Calculations on KBr2 [I4/mmm] with r²SCAN+rVV10 yield a density of 3.15 g/cm3, an energy above the convex hull of competing phases of 35 meV/atom and an atomization energy per atom of 2.61 eV atom⁻¹.